* a-Al₂O₃ (7.2 OH/nm²), Mo atom (in C8H25MoN4; bonded to 4 N, and to O of the surface) of reacted Mo(NMe2)4 (turned into C8H25MoN4 (with H from the slab, on O)), coverage 0.90 per nm²: r2SCAN+rVV10 (remark: one small patch, and a learned potential made the glass; the surface is metastable, as it has a lower form; other products may be lower) minimum bond distance r_min(Mo–N) 1.92 angstrom, distance from Mo to its farthest bonded N neighbor 2.25 angstrom, Mo–O bond length to the surface 2.16 angstrom, height above the topmost non-hydrogen atom of the adsorbate-free surface 1.2 angstrom
* a-SiO₂ (4.1 OH/nm²), Mo atom (in C12H31MoN4; bonded to 4 N, and to O of the surface) of reacted Mo(NtBu)2(NMe2)2 (turned into C12H31MoN4 (with H from the slab, on O)), coverage 0.34 per nm²: r2SCAN+rVV10 (remark: one small patch, and a learned potential made the glass; the surface is metastable, as it has a lower form; other products may be lower) minimum bond distance r_min(Mo–N) 1.74 angstrom, distance from Mo to its farthest bonded N neighbor 2.35 angstrom, Mo–O bond length to the surface 2.08 angstrom, height above the topmost non-hydrogen atom of the adsorbate-free surface 1.2 angstrom